{"compound": "NiCoIn", "space_group": "P3m1, #156", "method": "SevenNet-0 (machine-learned potential)", "formation energy [eV per atom]": 0.1}
{"compound": "ScAlO3 (scandium aluminate)", "space_group": "R32, #155", "method": "SevenNet-l3i5 (machine-learned potential)", "formation energy [eV per atom]": -3.2}
{"compound": "SrNi2O3", "space_group": "Pmmn, #59", "method": "PBE+U", "formation energy [eV per atom]": -1.6}
{"compound": "Au4NI", "space_group": "I-4m2, #119", "method": "DFT (PBEsol)", "formation energy [eV per atom]": 0.5}
{"compound": "NaAlTe2", "space_group": "I4/mcm, #140", "method": "DFT (PBE)", "remark": "doubtful: it includes the strain energy of another functional's geometry", "formation energy [eV per atom]": -0.7}
{"compound": "InAu3O2", "space_group": "R-3m, #166", "method": "SevenNet-0 (machine-learned potential)", "remark": "doubtful: it relaxed to a cell whose proportions differ from the given one's by over 8%", "formation energy [eV per atom]": -0.2}
{"compound": "ScB2N3", "space_group": "Fmm2, #42", "method": "rVV10", "formation energy [eV per atom]": -1.1}
{"compound": "ordered Ta1.5Nb0.5C", "space_group": "P2/m, #10", "method": "WC", "remark": "doubtful: it includes the strain energy of another functional's geometry", "formation energy [eV per atom]": -0.6}
{"compound": "Mo3Sn", "space_group": "P63/mmc, #194", "method": "DFT (PBEsol)", "formation energy [eV per atom]": 0.1}
{"compound": "PbSrSn2O6", "space_group": "I-42m, #121", "method": "r2SCAN meta-GGA", "formation energy [eV per atom]": -2.0}
{"compound": "Li6CoB4O10", "space_group": "P-1", "method": "PBE+U", "formation energy [eV per atom]": -2.6}
{"compound": "CrFeBAs", "space_group": "Pmn21", "method": "PET-OMat-S (machine-learned potential)", "formation energy [eV per atom]": 0.1}
{"compound": "ordered ScIn0.5Ga0.5BN3", "space_group": "C2, #5", "method": "DFT (PBE)", "remark": "doubtful: it includes the strain energy of another functional's geometry", "formation energy [eV per atom]": -0.6}
{"compound": "Y2GaAlO6", "space_group": "P-6m2", "method": "SevenNet-l3i5 (machine-learned potential)", "formation energy [eV per atom]": -3.0}
{"compound": "Ga3AsP2", "space_group": "P3m1", "method": "SevenNet-0 (machine-learned potential)", "formation energy [eV per atom]": -0.4}
{"compound": "VGeSi", "space_group": "I4mm, #107", "method": "r2SCAN meta-GGA", "formation energy [eV per atom]": -0.2}